We ran DFT (PBE) on a (11$\bar{2}$0)-oriented SnSi$_{2}$Ge$_{3}$ surface in #156 (H-passivated thin film, t = 4.0 Å) and found that its calculated minimum direct band gap is 2.050 eV. We ran PET-OMat-S (machine-learned potential) on Al$_{5}$GaAs$_{4}$Sb$_{2}$ in #8 and found that its G$_{H}$ is 35.40 GPa, its polycrystalline Young's modulus (Hill) is 88.52 GPa, its highest Γ-point phonon frequency of the simulation cell is 341.0 cm^-1, its mixing enthalpy with respect to Imm2 Al$_{3}$As$_{2}$Sb and Imm2 Ga$_{3}$As$_{2}$Sb is -3.382 meV/atom, its ν$_{H}$ is 0.250 and its Vickers hardness H$_{V}$ from an empirical formula is 5.345 GPa. When ZrO$_{2}$ in #137 is calculated with HSE06@PBE, the calculated energy band gap is 6.05 eV. As measured, it has a band gap of 5.8 eV (tetragonal). We ran DFT (LDA) on an atomically thin sheet of monoclinic aluminium chloride in C2/m, No. 12 (1 layer) and found that its ΔE$_{f}$ is -1.85 eV/atom. When $\mathrm{Zn_{Al}}$ (next to 4 As) in Ga$_{2}$Al$_{2}$SbAs$_{3}$ in #5 (substituted fraction x = 1/12) is calculated with MACE-MPA-0 (machine-learned potential), the ΔE$_{sub}$ is 0.40 eV. When the (110) surface of B2 AuMg in Pm-3m (9.2 Å film) is calculated with optB86b-vdW, the electronic DOS in a window of about ±0.2 eV centered on the Fermi energy is 0.349 states/eV per atom. We ran DFT (PBEsol) on $\mathrm{V_{P}}^{×}$ in In$_{3}$PAs$_{2}$ in #156 (24 atoms per supercell) (remark: doubtful: the moment doesn't fit the electron count, so bands are partly filled on this k-mesh) and found that its total magnetic moment per cell is 0.725 μ_B and its largest local magnetic moment (spin contribution) is 0.034 μ_B. When a (11$\bar{2}$0)-oriented Zn$_{3}$STe$_{2}$ surface in #156 (8.3 Å slab) is calculated with rSCAN, the IP is 5.69 eV. When $\mathrm{Ga_{Al}}$ in In$_{5}$AlP$_{5}$As in #156 (substituted fraction x = 1/4) is calculated with DFT (r2SCAN), the ΔE$_{sub}$ is 0.51 eV. When a (010)-oriented CuSc surface in #63 (4.9 Å slab) is calculated with DFT (PBEsol), the average nearest-neighbour interatomic distance is 2.630 Å, the extent of the slab's atomic coordinates along the surface normal is 2.610 Å and the shortest interatomic contact is 2.630 Å. We ran DFT (PBEsol) on a (001)-oriented YN surface in #225 (12.1 Å slab) and found that its EA is 3.16 eV. When the (001) surface of ZrTa2Si6 in C222 (6.7 Å film) is calculated with DFT (PBE), the work function φ is 4.08 eV. We ran DFT (r2SCAN) on a (010)-oriented Rb$_{2}$Pd$_{3}$Se$_{4}$ surface in #70 (5.5 Å slab) and found that its IP is 3.54 eV. We ran DFT (PBEsol) on ScZnAlO4 in R3m and found that its ΔE$_{f}$ is -2.80 eV/atom. We ran DFT (PBE) on the (001) surface of Ba2MnO3 in C2/c (19.0 Å film) (remark: not the ground state) and found that its magnetic moment per atom is 0.83 μ_B/atom. When $\mathrm{V_{Cu}}^{×}$ in Cu$_{2}$GaAlO$_{4}$ in #164 (supercell size: 32 atoms, reference: pure elements) is calculated with DFT (PBEsol), the E$_{form}$ is 1.25 eV. When the (0001) surface of corundum-type In2O3 in R-3c (7.3 Å film) is calculated with DFT (PBEsol), the average nearest-neighbour interatomic distance is 2.068 Å, the extent of the slab's atomic coordinates along the surface normal is 4.911 Å and the shortest interatomic contact is 1.993 Å. When a (11$\bar{2}$0)-oriented InAlCTe surface in #160 (5.8 Å slab) is calculated with DFT (PBEsol), the average nearest-neighbour interatomic distance is 2.159 Å, the extent of the slab's atomic coordinates along the surface normal is 4.511 Å and the shortest interatomic contact is 1.890 Å. We ran revPBE+D3(BJ) on $\mathrm{V_{Sn}}^{×}$ (site 2 of 2) in SnC in #186 (32 atoms per supercell) and found that its largest local magnetic moment (spin contribution) is 0.439 μ_B. We ran PW91 on Zr$_{2}$GeSi$_{3}$N$_{8}$ in #6 and found that its calculated energy band gap is 2.08 eV. We ran DFT (r2SCAN) on $\mathrm{C_{i}}^{×}$ in cubic SiAs$_{2}$ (As-rich limit, 24-atom supercell) (remark: doubtful: it includes the strain energy of another functional's geometry) and found that its E$_{form}$ is 2.51 eV. When InAl$_{2}$Ga$_{3}$N$_{6}$ in #6 is calculated with DFT (PBE), the conduction-band effective mass is 0.17 m₀. We ran DFT (LDA) on a (110)-oriented gamma-CuCl surface (7.7 Å slab) (remark: doubtful: the cells may differ in a second way, such as a distortion that only some of them made, so their differences needn't come from the stated change) and found that its calculated minimum direct band gap is 1.706 eV. Experimentally, bulk CuCl (sphalerite, F-43m) has a band gap of 3.4 eV (4.2 K, direct). We ran DFT (PBEsol) on a (010)-oriented SnSi$_{3}$ surface in #42 (H-passivated thin film, t = 19.3 Å) (remark: doubtful: it includes the strain energy of another functional's geometry) and found that its γ (relative to bulk and molecular H$_{2}$) is 0.312 J/m². When a neutral S vacancy (site 4 of 4) in NbMo3S8 in Pmm2 (24-atom cell) is calculated with DFT (r2SCAN), the electronic DOS in a window of about ±0.4 eV centered on the Fermi energy is 0.308 states/eV per atom. When $\mathrm{Ga_{Si}}$ in SnSiGe$_{2}$ in #115 (with 25% gallium) is calculated with DFT (LDA), the electronic DOS in a window of about ±0.4 eV centered on the Fermi energy is 0.194 states/eV per atom. We ran DFT (PBE) on Ni4SiGeO8 in F-43m (remark: doubtful) and found that its magnetic moment per atom is 0.57 μ_B/atom. When ZrSiO$_{4}$ in #119 is calculated with hybrid DFT (HSE06), the calculated energy band gap is 6.41 eV. When ZrSiO4 (phase not stated) is measured, the band gap is 6.5 eV (approximate). We ran HSE06@PBE on a (110)-oriented vacancy-ordered double perovskite Cs$_{2}$SnCl$_{6}$ surface (3.7 Å slab) and found that its calculated energy band gap is 4.52 eV. Experimentally, bulk Cs2SnCl6 (vacancy-ordered double perovskite, Fm-3m) has a band gap of 3.9 eV. We ran DFT (PBE) on a (010)-oriented BaScGeSi surface in #38 (8.5 Å slab) and found that its work function φ is 3.32 eV. When Cd$_{3}$Zn$_{2}$S$_{3}$TeSe in #1 is calculated with PET-OMAD-S (machine-learned potential), the G$_{H}$ is 20.76 GPa, the polycrystalline Young's modulus (Hill) is 55.62 GPa, the highest Γ-point phonon frequency of the simulation cell is 305.8 cm^-1, the mixing enthalpy with respect to Cm Cd$_{3}$Zn$_{2}$S$_{3}$Se$_{2}$ and Cm Cd$_{3}$Zn$_{2}$S$_{3}$Te$_{2}$ is 3.177 meV/atom, the ν$_{H}$ is 0.339 and the polycrystalline P-wave velocity is 4.049 km s⁻¹. When a (110)-oriented CaV$_{2}$O$_{6}$ surface in #12 (10.3 Å slab) is calculated with DFT (PBEsol), the average nearest-neighbour interatomic distance is 1.758 Å, the extent of the slab's atomic coordinates along the surface normal is 9.493 Å and the shortest interatomic contact is 1.630 Å.